According to HSE, the (100) surface plane of forsterite (Mg₂O₄Si) in No. 62 (terminated by Mg over 2 O, from the bulk band edges) has an ionisation energy of 6.67 eV.